We ran r²SCAN+rVV10 on the etch step (*Si)(*SiH)2SiH + HBr(g) → (*Si)(*SiH)2SiBr + H2(g) (HBr replacing H) on H-covered Si(110) with one adatom bound to each topmost Si (cell area 1.25 nm²) and found that its Si-Br distance at the transition state (a bond that the reaction forms) is 2.77 Å, its H-H distance at the transition state (a bond that the reaction forms) is 0.86 Å, its scissile Br–H bond length in the transition structure is 1.94 Å, its scissile Si–H bond length in the transition structure is 1.78 Å and its lower bound on the imaginary frequency of the transition state is 631 1/cm.